Formula & System & Functional & Remark & Result \\
\hline
Si-H bond oxidation of an edge Si(OH)-H on an H-terminated ten-silicon cage cluster representing Si(100), by aqueous H$_{2}$O$_{2}$ with HF & 3 additional explicit water molecules, 1 M preassociated etchant, stepwise oxidation & LC-ωPBE-D3(BJ)/SMD//B3LYP-D4 & this method missed its lab check; the change with temperature is unreliable & log10 of the pseudo-first-order Eyring rate constant per bond in s⁻¹ at 80 °C and 1 mol/L preassociated etchant -5.8 \\
non-crystalline In–Ga–Zn oxide with [In]:[Ga]:[Zn] = 1:1:2 & O atom (bonded to 3 In and 1 Zn; 3.97 Å from the defect) at interstitial H (charge -1; as H on metal; nearest metals Ga at 1.7 Å, In at 1.9 Å, Zn at 2.8 Å, Zn at 2.9 Å and Zn at 3.2 Å) & LAK on r2SCAN geometries & such values missed their lab check; a learned potential made the glass; usually not the lowest form at this charge & ¹⁷O quadrupolar coupling constant C_Q -1.79 MHz \\
amorphous indium-gallium oxide (1:2 In:Ga) & Ga atom (neighbours O at 1.89, 1.89, 1.91, 2.00 and 2.07 Å; nearest metal Ga at 3.08 Å; 2.56 Å from the defect) at interstitial H (charge +1; as a hydroxyl; nearest metals Ga at 2.3 Å, Ga at 2.5 Å, Ga at 2.6 Å, In at 2.8 Å and In at 2.9 Å) & HSE06 on r2SCAN geometries & such values missed their lab check; a learned potential made the glass & ⁷¹Ga C_Q 35.0 MHz; asymmetry η$_{Q}$ of the quadrupole coupling tensor 0.35 \\
elementary step Rh(CH$_{2}$CHCH$_{2}$)(CO)$_{2}$* → Rh(CO)$_{2}$* + CH$_{2}$CHCH$_{2}$* over Rh(111) in the presence of 7.9 preadsorbed CO species per nm² & lateral cell area: 1.01 nm² & harmonic transition-state theory on RPBE//rev-vdW-DF2 & the barrier may be too high, as the path starts above the reactants' lowest state; the layer rearranges into a higher form than its reference, and a lower one may exist; a lower path may have been missed; may be too fast, as any rise to the separated fragments isn't counted; the reactant is unbound in this method, so this means little & log₁₀ of the forward rate constant k$_{f}$ (s⁻¹) at 200 °C 1.8; log₁₀ of the forward rate constant k$_{f}$ (s⁻¹) at 300 °C 4.3; log₁₀ of the forward rate constant k$_{f}$ (s⁻¹) at 400 °C 6.1 \\
otherwise uncovered (11$\bar{2}$0) surface of InN & reaction H* + H* → H2(g) (recombinative desorption) at two bonded surface atoms (In-H and N-H), lateral cell area of 1.40 nm² & ωB97M-V//r2SCAN+rVV10 & r2SCAN+rVV10 missed its lab check on barriers & E$_{act}$ 2.37 eV; barrier for the back reaction of the adsorbed products 0.96 eV \\
monoclinic HfO$_{2}$($\bar{1}$11) fluorinated to 18.3 F atoms/nm² & F atom (in a molecule with no bond to the surface; bonded to Cl; F-Cl 1.60 Å) of intact adsorbed ClF3, areal coverage of 0.76 per square nanometer & r2SCAN ΔSCF on r2SCAN+rVV10 geometries & its lab check passed, but had no case like this; the surface is metastable, as it has a lower form; partly dissociated, with a bond stretched by over 18%; a bond of the surface opens; less sure, as electrons probably drifted into a level that the hole pulls down & E$_{B}$(F 1s) (adsorbate-free surface E$_{vac}$ = 0, calibrated to one experimental line) 694.54 eV \\
interstitial O near the interface of GeO2 on Ge(001) & 0.6 Å into the amorphous GeO2 from interface 1, bonded to 2 Ge at charge 0, bonded to 2 Ge at charge -2 & DFT-HSE06 & one site in one model; one charge is only metastable; the defect moves or rebonds away from this site; this method missed its lab check & Fermi energy relative to the Ge VBM at which charge states 0 and -2 are equally stable 1.08 eV; depth of the (0/-2) transition level below the Ge conduction band edge -0.41 eV; (0/-2) charge transition level above the VBM of amorphous GeO$_{2}$ 4.61 eV; depth of the (0/-2) defect level below the conduction band edge of amorphous GeO$_{2}$ 0.57 eV \\
the second transition state in the aqueous cleavage of the Ga-O bond of Ga(OH)2(H2O)-OIn(OH)2(H2O) (a cluster model of an oxide of In, Ga, Zn or Sn, such as IGZO or ITO) by H2O2 (keeping its O-O bond) & 3 further explicit waters, etchant at 1 mol/L, a path on which the metal first binds the new group; at this point: Ga-O breaks & B3LYP-D4/C-PCM & - & imag. freq. (abs. value) 58 cm^-1 \\
polar Pca2_1 ZrO$_{2}$(001) slab between the (110) faces of two molybdenum electrodes shorted together & 8 cation planes thick, bcc Mo strained to fit the film, abrupt single-domain model, polarization counted from cubic fluorite, with 1/2 F added for each outermost cation at its top interface, polarized away from the top interface & HSE06 band edges on the r2SCAN+rVV10 line-up & this method missed its lab check & Φ$_{n}$ (P pointing away from the interface) 1.87 eV; electron SBH at the interface on the head side of the polarization vector 1.82 eV; hole barrier Φ$_{h}$ at the interface with negative bound polarization charge 3.69 eV; depth of the valence-band maximum below the electrode Fermi level (P toward the interface) 3.73 eV \\
atomic Ni incorporated interstitially in a-C:H ([H] = 36 at.%) & total cell charge 0, mean over cells of the lowest-energy site & DD-PBE0 on r2SCAN geometries & not checked against measurements; the glass is a bond-switching model & dissolution energy with respect to a free Ni atom -2.43 eV \\
missing silicon atom near the interface of pseudomorphic Si$_{0.5}$Ge$_{0.5}$ on Si(001) & Si side of interface 1, 7.5 Å in, site bound to 4 Si & TASK & one site in one model; shallow levels aren't counted & energetically favoured charge state with E$_{F}$ at the top of the Si$_{0.5}$Ge$_{0.5}$ valence band 0.00 e; charge state with the lowest formation energy for E$_{F}$ at the CBM of Si$_{0.5}$Ge$_{0.5}$ -2 e \\
non-crystalline In–Ga–Zn oxide with [In]:[Ga]:[Zn] = 3:1:2 & O atom (bonded to 2 Ga and 2 Zn; 3.37 Å from the defect) at an O vacancy (charge +2; the missing O was bonded to 2 In, 1 Ga and 1 Zn; nearest metals In at 1.9 Å, Ga at 2.0 Å, In at 2.6 Å, In at 2.9 Å and Zn at 3.2 Å) & HSE06 on r2SCAN geometries & such values missed their lab check; a learned potential made the glass; includes a lasting rearrangement of the glass & ¹⁷O quadrupolar coupling constant C_Q -3.32 MHz \\
bare (111)-oriented iridium surface & ordered monolayer of the carboxylic acid C13H23F3O2 (R-COOH → RCOO* + ½ H2, R = 12,12,12-trifluorododecyl), molecules packed at 3.14 per nm², 1 to a cell & r2SCAN+rVV10 on rev-vdW-DF2 geometries & this kind of calculation missed its lab check; such changes were mostly too negative & ΔWF upon coating -1.25 eV \\
O interstitial near the amorphous HfO$_{2}$/amorphous In$_{2}$O$_{3}$ interface & distance to interface 2 = 0.3 Å, in a-HfO$_{2}$, local coordination 1 Hf + 2 O at q = +2, 3 Hf at q = -2 & DFT-HSE06 & one site in one model; a metastable level; this method missed its lab check & (+2/+1) charge transition level above the VBM of amorphous In$_{2}$O$_{3}$ 1.03 eV; depth of the (+2/+1) defect level below the conduction band edge of amorphous In$_{2}$O$_{3}$ 1.00 eV; (+2/+1) charge transition level above the VBM of amorphous HfO$_{2}$ 1.04 eV; depth of the (+2/+1) defect level below the conduction band edge of amorphous HfO$_{2}$ 4.52 eV \\
near-interface V_O, SiO$_{2}$ on Si-strained Si$_{0.75}$Ge$_{0.25}$(001) & 5.7 Å into the amorphous SiO2 from interface 1, total charge 0, reaction: Si-Si + HCl → Si-Cl + H-Si & DFT-r2SCAN & one path at one site in one model; an end point may not be fully relaxed; may include a change elsewhere in the stack; the reactants have a lower arrangement; not checked against measurements & initial-state energy relative to the isolated neutral site and gas-phase HCl 0.05 eV \\
amorphous In-Ga oxide (In:Ga = 3:1) & O atom (bonded to 3 In and 1 Ga; 3.44 Å from the defect) at an O vacancy (charge +2; the missing O was bonded to 3 In and 1 Ga; nearest metals In at 2.1 Å, Ga at 2.4 Å, In at 2.5 Å, In at 2.7 Å and Ga at 3.3 Å) & HSE06 on r2SCAN geometries & such values missed their lab check; a learned potential made the glass & ¹⁷O quadrupolar coupling constant C_Q 3.57 MHz \\